crystal  symmetry  functional  remark  formation energy per atom [eV/atom]
monoclinic As4Ba3In2  C2/m  PBEsol  -  -0.8
hexagonal PtSc6Se2  P-62m  r2SCAN  -  -1.1
monoclinic B4Co3Ni  Cm  RPA@r2SCAN  -  -0.2
monoclinic In2Mg  Cm  WC  doubtful: it includes the strain energy of another functional's geometry  -0.1